Formula & Space group & Case & Theory & Remark & Result \\
\hline
Ta & Im-3m & Cl trapped at a vacancy, vacancies in equilibrium, under 1 bar of Cl2, if no compound forms & PBEsol on rescaled r2SCAN geometries & not checked against measurements & log10 of the solubility in Cl atoms per host atom (100 °C) -23.6; log10 of the solubility in Cl atoms per host atom (400 °C) -14.7; log10 of the solubility in Cl atoms per host atom (800 °C) -10.5 \\
adsorbed BC on Al-terminated Al3Ti(110) & - & - & rev-vdW-DF2 & this method missed its lab check & formation energy (against BH3(g), CH4(g) and H2(g)) 0.72 eV \\
an extra Li atom in organosilicate glass (SiCOH) with one methyl group to three Si & - & charge +1, Fermi level at mid-gap, mean over cells' lowest sites & r2SCAN+rVV10 on r2SCAN geometries & not checked against measurements; the glass is a bond-switching model & solution energy (against bulk Li) -1.56 eV; solution energy (against a free Li atom) -3.18 eV \\
cleavage of hydrogen from surface-bound COH, with CO and H both staying adsorbed, on NiSi2(111) terminated by silicon & - & - & rev-vdW-DF2 & - & O-H distance in the transition state (breaking bond) 1.28 Å; magnitude of the transition state's imaginary frequency (rigid slab) 1464 cm-1; net Bader charge on the adsorbate in the transition state -1.26 e; zero-point correction to the forward barrier -0.18 eV \\
clean β-Si3N4(0001) surface & - & C atom (bonded to 3 H and Si; one of 3 alike) of intact adsorbed SiMe3(NMe2), adsorbed at an areal density of 0.67/nm² & r2SCAN ΔSCF on r2SCAN+rVV10 geometries & not checked against measurements; the surface is metastable, as it has a lower form; at best metastable, as a reacted form is lower & core-level C 1s binding-energy shift (relative to C bonded to 3 H and Si in gaseous SiMe3(NMe2)) 0.51 eV; initial-state part of the C 1s shift (relative to C bonded to 3 H and Si in gaseous SiMe3(NMe2)) 1.57 eV; final-state (screening) part of the C 1s shift (relative to C bonded to 3 H and Si in gaseous SiMe3(NMe2)) -1.06 eV \\
gas-phase dissociation Si(OMe)3(OAc)⁻ → Si(OMe)2(OAc) + OCH3⁻ & - & - & ωB97M-V//ωB97X-D3(BJ) & not checked against measurements; the ion is at best metastable & dissociation energy at 0 K 3.08 eV \\
Zn-doped polar orthorhombic Hf0.5Zr0.5O2 (Pca2₁) with Zn on 3.12% of cation sites and charge-compensating vacancies on 1.56% of O sites & - & (001) layer strained biaxially by -2%, random alloy modelled by a single Zr16Hf15ZnO63 SQS, no domain walls, long axis as 1 and polarization direction as 3, fluorite taken as the nonpolar reference & r²SCAN & not checked against measurements & piezoelectric constant d33,f of a clamped film (along its normal) -1.48 pm/V \\
gaseous ScCl2(CO) & - & name: carbonyldichloroscandium & ωB97M-V//ωB97X-D3(BJ) & not checked against measurements & adiabatic ionization energy 7.13 eV \\
Si–N bond cleavage in Si(NH2)3-N(SiH3)2 (a silicon nitride cluster model) by HF2⁻ with NH4⁺ in aqueous solution & - & associative mechanism, not the lowest pathway located, 3 additional explicit waters, preformed etchant complex at 1 mol/L & r2SCAN-D4/SMD//B3LYP-D4 & this method missed its lab check; ωB97M-V's Si-N barriers are far below those from measured etch rates & Gibbs energy barrier at 25 °C (largest rise from the reactants or any minimum reached first) 106.2 kJ/mol \\
the gas-phase reaction MoO2(NH2)2 → MoO2(NH2) + NH2 & - & - & ωB97M-V//PBE0-D3(BJ) & not checked against measurements & bond dissociation enthalpy at 298 K 365.3 kJ/mol; Gibbs energy of reaction at 298 K and 1 bar 315 kJ/mol; Gibbs energy of reaction at 500 K and 1 bar 281 kJ/mol; Gibbs energy of reaction at 700 K and 1 bar 249 kJ/mol \\
rutile-structured TiO2 with 2 lanthanum substituted for titanium and 1 missing oxygen atom per 8 formula units & - & most energetically favorable configuration examined, (110) film with -2% biaxial misfit strain, symmetry P1 & GGA-PBEsol & not checked against measurements; the rutile cell is probably only metastable; the rutile cell is partly reconstructed; for one orientation of the dopants & strain energy relative to the stress-free cell 19.3 meV per formula unit; mean in-plane stress (positive if tensile) -4.2 GPa \\
single Ru adatom on the Al-terminated surface of the CsCl-type RuAl(100) slab & - & lowest-energy termination, no surface reconstruction & GGA-PBEsol & not checked against measurements; uses lower magnetic states in which it wasn't relaxed & effective formation energy (against the bulk, stoichiometric crystal at 300 °C) 1.84 eV \\
gaseous IrF(CO)⁻ & - & doublet, anion of: carbonylfluoroiridium & ωB97X-D3(BJ) & - & zero-point energy 0.278 eV; lowest harmonic wavenumber 107 cm-1; highest harmonic wavenumber 1974 cm-1 \\
diamond cubic Si & Fd-3m & Al on Si's site next to interstitial Ni, charge 0, spin 1/2, about Cs symmetry, nucleus: Ni with 5 Si at 2.31 to 2.38 Å and 1 Al at 2.36 Å, part of the defect and with the most spin & HSE06 & transition-metal guests' couplings missed their lab check; much of the isotropic part may be the PAW potential's error; the orbital term is left out, and may be large & isotropic ⁶¹Ni hyperfine coupling a 58.8 MHz \\
WCl5 adsorbed on hydroxylated hexagonal La2O3(0001) with 10.0 OH per nm² & - & molecularly adsorbed at 0.83 per nm² & r2SCAN+rVV10 & not checked against measurements; one of several forms of this termination; the surface is metastable, as it has a lower form; a bond of the surface opens & adsorption energy (negative if bound) -4.64 eV \\
N2(ads) → 2 N(ads) on Mo(110) & - & - & harmonic transition-state theory on r2SCAN+rVV10//rev-vdW-DF2 & the same calculation in rev-vdW-DF2 missed its lab check on barriers & log10 of the forward rate constant in s⁻¹ (200 °C) 6.5; log10 of the forward rate constant in s⁻¹ (300 °C) 7.8; log10 of the forward rate constant in s⁻¹ (400 °C) 8.7; log10 of the backward rate constant in s⁻¹ (300 °C, per site at unit coverages) -10.7; log10 of the reaction probability per collision from the gas (300 °C) 0.0 \\
the gas-phase dissociation WCl3(OH) → WCl2(OH) + Cl & - & - & CCSD(T)//ωB97X-D3(BJ) & not checked against measurements & bond dissociation energy at 0 K 3.68 eV \\
4H-CSi & - & Sr-on-Si substitution, Wyckoff 2a site, 4-fold coordinated by C, mean neighbour distance 1.88 Å & DD-RSH-CAM & - & distance from the Sr atom to its nearest neighbour, C (charge +2) 2.33 Å; displacement of the Sr atom from the lattice site (charge +2) 0.05 Å; distance from the Sr atom to its nearest neighbour, C (charge +1) 2.32 Å; displacement of the Sr atom from the lattice site (charge +1) 0.06 Å; distance from the Sr atom to its nearest neighbour, C (charge 0) 2.31 Å; displacement of the Sr atom from the lattice site (charge 0) 0.20 Å \\
gas-phase reaction CBr → C + Br & - & - & a collision-limit estimate on CCSD(T)//PBE0-D3(BJ) & not checked against measurements & log10 of an upper bound on the high-pressure rate constant in s⁻¹ (200 °C) -20.4; log10 of an upper bound on the high-pressure rate constant in s⁻¹ (300 °C) -14.2; log10 of an upper bound on the high-pressure rate constant in s⁻¹ (400 °C) -9.8 \\
N2OSi2 & #36 & silicon–oxygen divacancy, charge 0, spin 1, about C1 symmetry, nucleus: Si with 1 O at 1.64 Å and 3 N at 1.71 to 1.74 Å, 4.55 Å from the atom with the most spin & r2SCAN on HSE06 geometries & the ground state is unsure & net spin on the atom (in its Voronoi cell) 0.012 electrons \\
non-crystalline In–Ga–Zn oxide with [In]:[Ga]:[Zn] = 1:1:2 & - & Zn atom (neighbours O at 1.84, 1.85 and 2.06 Å; nearest metal In at 2.81 Å; 1.91 Å from the defect) at an O vacancy (charge +1; the missing O was bonded to 3 In and 1 Zn; nearest metals Zn at 1.9 Å, In at 2.1 Å, In at 2.4 Å, In at 2.7 Å and Zn at 3.6 Å) & LAK on r2SCAN geometries & a learned potential made the glass; it may ionize in a larger cell; this form is never the stable one in HSE06 & net s spin on the atom (in its PAW sphere) 0.006 electrons; net p spin on the atom (in its PAW sphere) 0.020 electrons; net d spin on the atom (in its PAW sphere) 0.025 electrons \\
one Sr atom on freestanding graphene containing a 55-77 Stone-Wales defect & - & at the highest point of the minimum-energy path through the sheet & r2SCAN+rVV10 & - & distance from the sheet's mid-plane 0.20 Å; Bader charge of Sr 1.43 e; Hirshfeld moment of Sr 0.04 μB; net spin moment 0 μB; shortest Sr-C distance 2.18 Å; deformation energy of the sheet 10.85 eV \\
non-crystalline In–Ga–Zn oxide with [In]:[Ga]:[Zn] = 1:2:1 & - & O atom (bonded to 3 Ga; 2.45 Å from the defect) at interstitial H (charge +1; as a hydroxyl; nearest metals Ga at 2.5 Å, In at 2.7 Å, Zn at 2.7 Å, In at 2.9 Å and Ga at 2.9 Å) & r²SCAN & such values missed their lab check; a learned potential made the glass & quadrupole coupling C_Q of ¹⁷O 5.17 MHz; field-gradient asymmetry η 0.83 \\
neutral Fe atom interacting with a neutral Ir atom in vacuum & - & lowest-energy electronic solution found, classical scattering integral over the repulsive part of the pair potential, Ir impact on Fe at rest, energy as E_lab & scalar-relativistic r2SCAN & not checked against measurements & nuclear stopping cross section (at 444 eV) 620 eV Å²; nuclear stopping cross section (at 1333 eV) 1240 eV Å²; nuclear stopping cross section (at 4442 eV) 2430 eV Å²; nuclear stopping cross section (at 13326 eV) 4080 eV Å² \\